amorphous Ni₅₀Zr₅₀ with one added Mg atom, relaxation started from the biggest holes in the network, averaged over sites by r²SCAN (remark: a learned potential made the glass) -> Bader charge of Mg at rest 1.47 e, Bader volume of Mg at rest 6.2 Å3, magnetic moment of Mg at rest 0 μ_B, shortest interatomic distance from Mg after relaxation 2.55 angstrom
alpha-Al₂O₃, Ga_Al–Mg_Al center, charge -1, atom: Mg with 6 O at 1.94 to 2.09 Å, part of the defect by r²SCAN -> Mg Bader charge q (ground state) 1.67 e
MgO (space group Fm-3m), Na on Mg's site next to a vacancy of O, charge +1, atom: Mg with 5 O at 1.96 to 2.07 Å, 2.3 Å from the defect by r²SCAN -> Mg Bader charge q (ground state) 1.65 e, change in Mg Bader charge relative to the perfect crystal -0.02 e
MoSi₂ (space group I4/mmm, No. 139), Mg hopping between interstitial positions by r²SCAN -> Bader charge on Mg at the saddle point 1.49 e, Mg magnetic moment at the saddle point 0 μ_B, transition-state relaxation volume 23.8 Å3, d_min(Mg-Si) at the TS 2.23 angstrom, d_min(Mg-Mo) at the TS 2.54 angstrom
GaAs, Mg_Ga–O_As center, charge -2, atom: Mg with 1 O at 1.99 Å, 3 As at 2.69 to 2.74 Å and 1 Ga at 2.87 Å, part of the defect by r²SCAN -> Mg Bader charge q (ground state) 1.59 e
amorphous NbN with one added Mg atom, relaxation started from the biggest holes in the network, averaged over sites by r²SCAN (remark: a learned potential made the glass) -> Bader charge of Mg at rest 1.68 e, Bader volume of Mg at rest 4.7 Å3, magnetic moment of Mg at rest 0 μ_B, shortest interatomic distance from Mg after relaxation 2.06 angstrom
clean (-111)-oriented monoclinic ZrO₂ surface, Mg atom (bonded to 3 C, and to 3 O of the surface) of intact adsorbed MgCp2, surface coverage 0.75 nm⁻² by r2SCAN on r2SCAN+rVV10 geometries (remark: partly dissociated, with a bond stretched by over 18%) -> ground-state q_Bader(Mg) 1.65 e, Bader charge of Mg with the core hole (hole charge included) 2.11 e, ΔN_Bader of the adsorbate (core-hole state minus ground state, overestimates charge transfer) 0.25